{"compound": "HgS", "space_group": "P4_2/mnm, tetragonal", "method": "r2SCAN", "energy relative to the P3m1 structure [meV/atom]": 31.36}
{"compound": "B4 MgS", "system": "started as wurtzite", "method": "PBEsol", "energy relative to the P3m1 structure [meV/atom]": -7.05}
{"compound": "SiSn", "space_group": "P6_3mc, hexagonal", "method": "PET-OMat-S (machine-learned potential)", "energy relative to the P3m1 structure [meV/atom]": 1.41}
{"compound": "wurtzite CdS", "system": "started as wurtzite", "method": "LDA", "energy relative to the P3m1 structure [meV/atom]": 0.81}
{"compound": "TeAsI", "space_group": "P2_1/m, monoclinic", "method": "RPA@r²SCAN", "energy relative to the P3m1 structure [meV/atom]": -9.29}